1. Rb2HfBr4I2 (C2/m): r2SCAN (remark: without LO-TO splitting) highest phonon wavenumber at q = 0 (without LO–TO splitting) 196 cm⁻¹
2. Ti3Ni2Zn3 (P-62m), on the lattice of Ti3Ni2Au3: PBEsol DOS near E_F (about ±0.2 eV) 0.900 states/eV per atom
3. rock-salt BaO (Fm-3m), biaxially strained by +0.5% in the (110) plane: PBEsol calculated band gap E_g 1.9 eV; vs measured: unstrained BaO (Fm-3m): band gap = 3.8 eV
4. In3GaAl2P6 (P3m1): PBEsol stiffness matrix element C13 39.58 GPa, stiffness matrix element C33 155.8 GPa, stiffness matrix element C44 30.61 GPa, ν (Hill average) 0.285, calculated Vickers hardness (empirical relation) 5.684 GPa, longitudinal sound velocity v_l (polycrystalline) 5.613 km s⁻¹
5. SrGa3Al (I4mm): r2SCAN volumetric mass density 5.056 g cm⁻³, avg. NN distance r_NN 2.743 Å, unit-cell parameter a 4.444 Å, c 10.77 Å, average nearest-neighbor distance at the 16-coordinate Sr site 3.441 Å
6. LaScS2 (P4/mmm): PBEsol Θ_D (elastic) 343.9 K
7. Ta6NiPt (Pm-3): r2SCAN (remark: without LO-TO splitting) highest phonon wavenumber at q = 0 (without LO–TO splitting) 271 cm⁻¹
8. Ca2Cu3Sn (R-3m): r2SCAN intrinsic resistivity at 300 K 21 μΩ·cm
9. ilmenite-type MgSnO3 (R-3): PBEsol calculated band gap E_g 2.7 eV; vs measured: MgSnO3 (phase not stated): optical gap = 3.38 eV (film, direct allowed, spray-deposited from 1:1 Mg:Sn solution, annealed at 500 C, Tauc plot)
10. AgAu2In (P4/mmm): PBEsol average volume per atom 18 Å³/atom
11. BaRh2GeAs (I4mm), under biaxial strain of +3% in the (001) plane, other dimensions fixed: vdW-DF2 DOS near E_F (about ±0.2 eV) 0.762 states/eV per atom, elastic strain energy 18.28 meV atom⁻¹, direction-averaged in-plane stress σ_ip (positive for tension) 3.634 GPa
12. KLaTi2O6 (C2/m): r2SCAN static ε_r 17
13. TiIrCoAl (F-43m): SevenNet-l3i5 (machine-learned potential) (remark: without LO-TO splitting) highest phonon wavenumber at q = 0 (without LO–TO splitting) 252 cm⁻¹
14. KVCl6 (R-3): r2SCAN (remark: doubtful) effective mass of electrons 3.50 m₀
15. K6O2Se (P-31m): SevenNet-l3i5 (machine-learned potential) (remark: without LO-TO splitting) highest phonon wavenumber at q = 0 (without LO–TO splitting) 291 cm⁻¹
16. TiZnB (P-3m1): LDA DOS near E_F (about ±0.2 eV) 0.343 states/eV per atom
17. InAlAsSb (P2221): r2SCAN (remark: without LO-TO splitting) highest phonon wavenumber at q = 0 (without LO–TO splitting) 330 cm⁻¹
18. NbWRuC3 (Cm): HSE06 DOS near E_F (about ±0.2 eV) 0.193 states/eV per atom
19. Pd2AgZn (Fm-3m), at 8 GPa: r2SCAN lowest zone-center optical phonon frequency (negative if imaginary) 158.9 cm⁻¹
20. palmierite-type Ba3Nb2O8: PBEsol lowest zone-center optical phonon frequency (negative if imaginary) -60.17 cm⁻¹
21. LaYMn2Rh2P4 (C222): PBEsol (remark: without LO-TO splitting) highest phonon wavenumber at q = 0 (without LO–TO splitting) 432 cm⁻¹
22. In3PSb2 (Imm2): LDA ΔE_f -0.1 eV atom⁻¹
23. MgHgZn2S4 (P3m1): PBEsol (remark: doubtful) static ε_r 10
24. BeTe (F-43m), -0.75% uniaxial strain along [110]: r2SCAN elastic strain energy 0.441 meV atom⁻¹, tension-positive uniaxial stress -0.820 GPa